First-principles data

| crystal | symmetry | theory | bulk elastic modulus [GPa] |
|---|---|---|---|
| La2WN4 | Aea2, no. 41 | r2SCAN | 164 |
| LiCaLuMgS4 | P2/m, no. 10 | PBEsol | 62 |
| LaAsS | Pnma | r2SCAN | 76 |
| Y2ThRu | Pnma, no. 62 | r2SCAN | 61 |
| Mg3Pd2 | P4/mbm, no. 127 | r2SCAN | 80 |
| V16N17 | P1, no. 1 | r2SCAN | 331 |
| MoRu7 | P-6m2, no. 187 | r2SCAN | 329 |
| Sr4Bi3F17 | R-3 | r2SCAN+rVV10 | 82 |
| Cu3Ga2IrO6 | C2/m, no. 12 | r2SCAN+U | 176 |
| Ni5Ta11O32 | Cmmm, no. 65 | r2SCAN | 208 |
| Sr8O7(O2) | Pmma, no. 51 | r2SCAN | 79 |
| Sc7Hf12TiMo4N24 | P1, no. 1 | r2SCAN | 264 |